Calculated properties

[r2SCAN+rVV10] Ir(111)-(2×2) with 0.25 ML of O in fcc sites, surface O atom (bonded to Ir, and to Ti of the adsorbate; 0.7 Å above the adsorbate-free surface's top heavy atom) beside intact adsorbed TiF4, adsorption density 0.98 nm⁻² (remark: partly dissociated, with a bond stretched by over 18%; a bond of the surface opens): bond length O-Ir = 1.97 Å, bond length O-Ti (to the adsorbate) = 1.77 Å